Simulation summary

[B3LYP-D4/C-PCM] third transition state in the aqueous cleavage of the Ga-O bond of Ga(OH)2(H2O)-OGa(OH)2(H2O) (a cluster model of Ga2O3) by H2O2 (keeping its O-O bond), 3 further explicit waters, etchant at 1 mol/L, a path on which the metal first binds the new group; at this point: Ga-O breaks: Ga-O distance (bond to the leaving group) = 2.763 Å, magnitude of the imaginary frequency = 83 cm-1
[PBE0-D3(BJ)//ωB97X-D3(BJ)] gas-phase dissociative electron attachment e⁻ + RhCp(N2) → Rh(N2)⁻ + Cp (remark: not checked against measurements; a ground state's spin is unsure): thermochemical threshold energy at 0 K = 2.24 eV
[r2SCAN-D4//ωB97X-D3(BJ)] the gas-phase ion-pair formation e⁻ + Hf(OH)3 → Hf(OH)2⁺ + OH⁻ + e⁻ (remark: not checked against measurements): thermochemical threshold energy at 0 K = 10.35 eV
[harmonic transition-state theory on rev-vdW-DF2] the reaction CHNH* → CH* + NH* on Si-terminated hexagonal MoSi2(10-11) (remark: this method missed its lab check on barriers; the barrier may be too low, as DFT didn't follow the whole path): log10 of the forward rate constant in s⁻¹ (200 °C) = 2.0, log10 of the forward rate constant in s⁻¹ (300 °C) = 4.0, log10 of the forward rate constant in s⁻¹ (400 °C) = 5.5, log10 of the backward rate constant in s⁻¹ (300 °C, per site at unit coverages) = 0.4